Computed values

MgCaCl4 (C2/m); r2SCAN0; calculated lowest direct band-gap energy E_dir 7.615 eV
YGe2InTe5 (P3m1), -2% biaxial strain in the (0001) plane; rev-vdW-DF2; lattice parameter a 4.189 angstrom; c 17.39 angstrom; volumetric mass density 6.200 g/cm3; average nearest-neighbor distance ⟨d_NN⟩ 2.935 angstrom; minimum first-shell coordination distance d_min of Te 2.856 angstrom; longest Te bond length in the first coordination shell 3.206 angstrom